DFT results

YHf2Rh3 [P4/mmm] by r2SCAN → phonon-limited resistivity at 300 K 31 μΩ cm
Sc3InYN5 [R3m] by PBEsol (remark: doubtful) → mean electronic relative permittivity 10.67, mean lattice thermal conductivity at 300 K 9.817 W/(m K), lattice thermal conductivity across the c axis at 300 K 11.20 W/(m K), lattice thermal conductivity along the c axis at 300 K 7.050 W/(m K), mean lattice thermal conductivity at 300 K with a single isotope of each element 9.822 W/(m K), long-wavelength refractive index (mean over directions) 3.266